When orthorhombic AlZnSc₃ in Cmcm is calculated with r2SCAN meta-GGA, the net magnetic moment is 0.3 μB per atom. We ran r2SCAN meta-GGA on MnAgZn in P4/nmm and found that its net magnetic moment is 0.0 μB per atom. We ran r2SCAN+rVV10 on Cs2LaNpS4 in P-3m1 and found that its net magnetic moment is 0.5 μB per atom. When La4CICl4 in C2/m is calculated with r2SCAN+rVV10, the net magnetic moment is 0.1 μB per atom. When perovskite RuCaO₃ is calculated with r2SCAN meta-GGA, the net magnetic moment is 0.4 μB per atom. We ran r2SCAN meta-GGA on hexagonal VCa₆N₅ in P6₃/mcm and found that its net magnetic moment is 0.0 μB per atom. In experiments on SnVCo2 (Fm-3m), the saturation moment per atom is 0.302 μB (L2_1 Heusler). We ran r2SCAN meta-GGA on L21 SnVCo₂ and found that its net magnetic moment is 0.8 μB per atom. We ran r2SCAN+U on La3Ti3O8Se2 in P21/m and found that its net magnetic moment is 0.0 μB per atom. We ran r2SCAN+U+rVV10 on CaMnInCl5 in C2/c and found that its net magnetic moment is 0.0 μB per atom. We ran r2SCAN meta-GGA on hexagonal Co₁₂La₂Si₇ in P6̄ and found that its net magnetic moment is 0.0 μB per atom. When trigonal CuSrTeO₆ in P312 is calculated with r2SCAN meta-GGA, the net magnetic moment is 0.0 μB per atom. We ran r2SCAN+U on tetragonal FeMnCaF₆ in P4₂nm and found that its net magnetic moment is 0.1 μB per atom. We ran r2SCAN meta-GGA on tetragonal Ir₄Mg₈Sr in I4/mmm and found that its net magnetic moment is 0.0 μB per atom. We ran r2SCAN meta-GGA on triclinic MoEuON₂ in P1 and found that its net magnetic moment is 1.4 μB per atom. When tetragonal Ag₂Sc₃La in P4/mmm is calculated with r2SCAN meta-GGA, the net magnetic moment is 0.0 μB per atom. When tetragonal MnK₂F₄ in I4/mmm is calculated with r2SCAN+U, the net magnetic moment is 0.0 μB per atom. When tetragonal UCaSbO₂ in I4mm is calculated with r2SCAN meta-GGA, the net magnetic moment is 0.0 μB per atom. When monoclinic PdMnAs₆ in C2/m is calculated with r2SCAN meta-GGA, the net magnetic moment is 0.0 μB per atom. We ran r2SCAN meta-GGA on rhombohedral ScAg₇F₁₂ in R3̄ and found that its net magnetic moment is 0.1 μB per atom. We ran r2SCAN meta-GGA on monoclinic Au₂YO₄ in C2/c and found that its net magnetic moment is 0.0 μB per atom. When cubic AmBa₆O₈ in Fm3̄m is calculated with r2SCAN meta-GGA, the net magnetic moment is 0.3 μB per atom. When orthorhombic Fe₂FrS₃ in Cmcm is calculated with r2SCAN+rVV10, the net magnetic moment is 0.0 μB per atom. When tetragonal CrRaF₄ in I4/mcm is calculated with r2SCAN+U, the net magnetic moment is 0.0 μB per atom. When cubic EuLiFr₂I₆ in Fm3̄m is calculated with r2SCAN+rVV10, the net magnetic moment is 0.6 μB per atom. When CsPtNpS3 in Cmcm is calculated with r2SCAN+rVV10, the net magnetic moment is 0.4 μB per atom. We ran r2SCAN meta-GGA on tetragonal ZnNi₁₄Ta in P4/mmm and found that its net magnetic moment is 0.4 μB per atom. We ran r2SCAN+U+rVV10 on Cs3Cr2SnCl9 in C2 and found that its net magnetic moment is 0.5 μB per atom. When monoclinic SnNi₃Se₂S₂ in C2 is calculated with r2SCAN meta-GGA, the net magnetic moment is 0.0 μB per atom. When rhombohedral Al₂CuBa in R3̄m is calculated with r2SCAN meta-GGA, the net magnetic moment is 0.2 μB per atom. When rhombohedral Ti₂SnP₃O₁₂ in R3̄c is calculated with r2SCAN+U, the net magnetic moment is 0.1 μB per atom. We ran r2SCAN meta-GGA on tetragonal Rh₂NiCo in I4̄m2 and found that its net magnetic moment is 1.2 μB per atom. We ran r2SCAN+U+rVV10 on monoclinic VAg₃Cl₇ in Cm and found that its net magnetic moment is 0.1 μB per atom.